First-principles data

r2SCAN run on Co2RhNi3Mg6 [No. 71], biaxial ε_∥ = +2%, (001) plane finished: longest distance from Mg to its first shell of neighbours = 2.675 Å, strain normal to the (001) plane = -1.258 %
r2SCAN run on Mg3CdSSeTe2 [Cm], at 4 GPa finished: longest distance from Mg to its first shell of neighbours = 2.699 Å, change in volume = -7.322 %
r2SCAN run on Mg3ZnO4 [Pmmm], at 8 GPa finished: longest distance from Mg to its first shell of neighbours = 2.082 Å, change in volume = -4.083 %
HSE06 run on Mg3HgS4 [Cmmm] finished: longest distance from Mg to its first shell of neighbours = 2.652 Å
r2SCAN run on CaMg5Se6 [No. 12], pressure: 4 GPa finished: longest distance from Mg to its first shell of neighbours = 2.744 Å, change in volume = -5.504 %
r2SCAN run on MgZnO2 [No. 59], biaxial ε_∥ = +1%, (100) plane finished: longest distance from Mg to its first shell of neighbours = 2.137 Å, strain normal to the (100) plane = -0.625 %
r2SCAN+rVV10 run on MgSbO2F [No. 11], +1% [001] uniaxial strain finished: longest distance from Mg to its first shell of neighbours = 2.167 Å, mean transverse strain = -0.393 %
r2SCAN run on MgHg3S2Te2 [No. 6], biaxial ε_∥ = +1.6%, (001) plane finished: longest distance from Mg to its first shell of neighbours = 2.425 Å, strain normal to the (001) plane = -1.820 %
r2SCAN+D3(BJ) run on MgZnPb2Br8 [No. 12], -3% [010] uniaxial strain finished: longest distance from Mg to its first shell of neighbours = 2.708 Å, mean transverse strain = 0.657 %
r2SCAN run on MgGa2Se2Te2 [No. 5], biaxial ε_∥ = +2%, (100) plane finished: longest distance from Mg to its first shell of neighbours = 2.816 Å, strain normal to the (100) plane = -1.978 %
r2SCAN run on monoclinic MgWO4, biaxial ε_∥ = +0.8%, (001) plane finished: longest distance from Mg to its first shell of neighbours = 2.184 Å, strain normal to the (001) plane = -0.529 %
HSE06 run on Sr5MgS6 [No. 12], +1.2% [010] uniaxial strain finished: longest distance from Mg to its first shell of neighbours = 2.833 Å, mean transverse strain = -0.299 %
r2SCAN run on MgCd2Te3 [No. 36], -1.5% [001] uniaxial strain finished: longest distance from Mg to its first shell of neighbours = 2.794 Å, mean transverse strain = 0.445 %
r2SCAN run on MgZrCo [No. 63], pressure: 3 GPa finished: longest distance from Mg to its first shell of neighbours = 2.569 Å, change in volume = -3.665 %
r2SCAN run on Mg2HfO4 [No. 12], biaxial ε_∥ = -2.25%, (100) plane finished: longest distance from Mg to its first shell of neighbours = 2.022 Å, strain normal to the (100) plane = 2.270 %
r2SCAN run on Mg4ZnO5 [No. 71] finished: longest distance from Mg to its first shell of neighbours = 2.107 Å
HSE06 run on MgCd2ZnSO3 [No. 6], +1.6% [010] uniaxial strain finished: longest distance from Mg to its first shell of neighbours = 2.091 Å, mean transverse strain = -0.548 %
r2SCAN run on Mg4Se3Te [No. 8], +1% [010] uniaxial strain finished: longest distance from Mg to its first shell of neighbours = 2.763 Å, mean transverse strain = -0.350 %
r2SCAN run on MgCu2SiSe4 [Pmn21] finished: longest distance from Mg to its first shell of neighbours = 2.606 Å
r2SCAN run on Mg2Hf2AsP3 [Pm], at 6 GPa finished: longest distance from Mg to its first shell of neighbours = 2.654 Å, change in volume = -5.623 %
r2SCAN run on Mg3V2O8 [No. 64], +3.6% [001] uniaxial strain finished: longest distance from Mg to its first shell of neighbours = 2.157 Å
r2SCAN run on Ba2Mg2SeS3 [No. 25], +2% [001] uniaxial strain finished: longest distance from Mg to its first shell of neighbours = 2.640 Å, mean transverse strain = -0.461 %
r2SCAN run on MgSiO3 post-perovskite finished: longest distance from Mg to its first shell of neighbours = 2.282 Å
r2SCAN run on MgCdSSe [Pmm2], +1.6% biaxial strain in the (010) plane finished: longest distance from Mg to its first shell of neighbours = 2.568 Å, strain normal to the (010) plane = -1.459 %